First-principles data

crystal; case; functional; remark; V_O filling energy per ½F2 (charge 0 vacant, +1 occupied, ε_F at the CBM, negative if energy is released) [eV]; V_O filling energy per ½F2 (charge +2 vacant, +1 occupied, ε_F at the CBM, negative if energy is released) [eV]
F_O defect in amorphous InGaZnO4 with a low mass density of 5.24 g cm⁻³; at an O position whose bonds measured 1.86 and 1.89 Å to Zn and 2.05 Å to In before the defect was introduced; HISS; "a learned potential made the glass; not checked against measurements; one site in one model"; -4.12; -5.49